Calculated properties

As measured, AlSb (cubic, F-43m) has a formation enthalpy of -50.2 kJ/mol (298 K). Calculations on AlSb [P-6m2] with DFT (PBE) yield an E_form of 0.27 eV per atom.
Experimentally, SiC (P63mc) has a formation enthalpy of -66.6 kJ/mol (4H). Calculations on 4H-SiC (started as P63mc) with DFT-LDA (remark: doubtful: it includes the strain energy of another functional's geometry) yield an E_form of -0.24 eV per atom.
With SevenNet-l3i5+D3(BJ) (machine-learned potential), we obtain for AlB3As4 [P-6m2] an E_form of 0.63 eV per atom.
With SevenNet-0 (machine-learned potential), we obtain for KVS2 [R3m] an E_form of -1.01 eV per atom.
Calculations on ordered Hg0.5Zn0.5S0.5Se0.5 [R3m] with SCAN (remark: doubtful: it includes the strain energy of another functional's geometry) yield an E_form of -0.46 eV per atom.
With DFT (PBEsol), we obtain for Hf2Fe4SnC [P4/mmm] an E_form of 0.30 eV per atom.
With DFT (PBE), we obtain for ErCo9In2 [P63/mmc] an E_form of -0.02 eV per atom.
With r2SCAN meta-GGA, we obtain for Ti2WVO8 [Cmmm] (remark: not the ground state; doubtful) an E_form of -2.87 eV per atom.
Calculations on NbPtS2Se2 [C2/m] with MACE-MPA-0 (machine-learned potential) (remark: doubtful: it includes the strain energy of another functional's geometry) yield an E_form of -0.49 eV per atom.
Calculations on ordered Na0.5Li0.5S [P-6m2] with TPSS (remark: doubtful: it includes the strain energy of another functional's geometry) yield an E_form of -0.91 eV per atom.
Calculations on TiSi2O6 [C2] with SevenNet-l3i5 (machine-learned potential) yield an E_form of -2.86 eV per atom.
With RPBE, we obtain for InBiFe2O6 [R3] an E_form of -1.15 eV per atom.
Calculations on ordered ZnS0.5Se0.5 [P3m1] with PBE+D3 (remark: doubtful: it includes the strain energy of another functional's geometry) yield an E_form of -0.78 eV per atom.
Calculations on TaNb2TiCo8 [P3m1] with DFT (PBE) yield an E_form of -0.22 eV per atom.
Calculations on ZnGeS3 [R3m] with rev-vdW-DF2 yield an E_form of -0.41 eV per atom.
Calculations on Ba3Fe2O6 [I4/mmm] with DFT (PBE) (remark: doubtful: it includes the strain energy of another functional's geometry) yield an E_form of -2.04 eV per atom.
Calculations on orthorhombic NiGe [Pnma] with AM05 (remark: doubtful: it includes the strain energy of another functional's geometry) yield an E_form of -0.36 eV per atom.
Calculations on GeSb2S4 [I-4m2] with DFT-LDA (remark: doubtful: it includes the strain energy of another functional's geometry) yield an E_form of -0.28 eV per atom.
Calculations on HfZn2Ge [P4/mmm] with PET-OMat-S (machine-learned potential) yield an E_form of -0.31 eV per atom.
With PBE+U, we obtain for Ca3MnCr2O8 [P21] an E_form of -2.64 eV per atom.
Calculations on ordered W0.75Mo0.25S3 [P4] with DFT (PBEsol) yield an E_form of -0.36 eV per atom.
Calculations on PbGeO2 [Cmc21] with DFT-LDA (remark: doubtful: it includes the strain energy of another functional's geometry) yield an E_form of -1.28 eV per atom.
With DFT (PBE), we obtain for BaZnAsF [P4/nmm] an E_form of -1.91 eV per atom.
When KHSO4 (Pbca) is measured, the formation enthalpy is -1160.6 kJ/mol (298.15 K). With MACE-MPA-0 (machine-learned potential), we obtain for KHSO4 [P21/c] an E_form of -1.73 eV per atom.